Calculated properties

r²SCAN run on rhombohedral PuGa3 finished: formation enthalpy = -0.47 eV atom⁻¹